Simulation summary

Formula  Symmetry  Case  Theory  Remark  Result
SrNi4B  P6/mmm  -  DFT-r2SCAN  -  shear modulus 59 GPa; Young's modulus 155 GPa
GdO  P3m1  -  DFT-r2SCAN  the magnetic order is undecided  magnetic moment 1.38 μB per atom
Ni11Pt20Cu4Au4Zn3 (100)  Cmmm, orthorhombic  -  PET-MAD  -  adsorption energy of whole H2O by a learned potential, which relaxed the structures -0.19 eV
Na7Cu2Ag2TlAs4  Cm, monoclinic  neutral silver vacancy (VAg), Ag-rich regime  r2SCAN+rVV10  -  formation energy 0.87 eV
Zr2TaCN2 (001)  I4/mmm, tetragonal  -  DFT-r2SCAN  -  surface energy 1.16 J/m²
YHI2  P63/mmc, hexagonal  -  DFT-HSE06  -  theoretical band gap 3.61 eV
BeSi4O9  Ccc2, orthorhombic  -  a search for surface states (r2SCAN)  -  theoretical part of the gap that surface states fill 0.51 eV; theoretical reach of filled surface states into the gap 0.37 eV; theoretical reach of empty surface states into the gap 0.14 eV
lanthanum monosilicate  P21/c, monoclinic  -  an estimate of Ce³⁺'s light (r2SCAN+U ΔSCF and a learned potential's force constants)  -  estimated Stokes shift of Ce³⁺ 0.17 eV; estimated width of each of Ce³⁺'s two emission bands at 300 K 172 meV
Hg23Se3  P3m1, trigonal  -  r2SCAN+rVV10  -  density 11.80 g/cm³; cohesive energy 0.97 eV/atom; states at Fermi level 0.29 per eV per atom
Ag2Ru2O7  Fd-3m  -  r2SCANh  the magnetic order is undecided  magnetic moment 0.36 μB per atom
InSn4Bi  C2/m, monoclinic  -  DFT-r2SCAN  -  volume 28.1 Å³ per atom
PbBi25MnThSe18S3  P1, triclinic  -  r2SCAN+rVV10  -  density 8.04 g/cm³; cohesive energy 3.16 eV/atom; states at Fermi level 0.141 per eV per atom
AgCu6O8  Pmn21, orthorhombic  -  DFT-r2SCAN  -  formation energy -0.60 eV per atom
Mg2Ir5AlB2  P4/mbm, tetragonal  -  DFT-r2SCAN  -  density 13.66 g/cm³; energy above competing phases -55 meV/atom; cohesive energy 6.17 eV/atom; states at Fermi level 0.25 per eV per atom
gadolinium molybdate  Ia-3d, cubic  -  r2SCAN, with faces that a learned potential relaxed and DFT didn't  -  formation energy of a 5 nm particle, from slabs that a learned potential relaxed and DFT didn't -2.544 eV per atom
Zr(BH4)2F2  Fmm2, orthorhombic  -  r2SCAN+rVV10  -  volume 9.4 Å³ per atom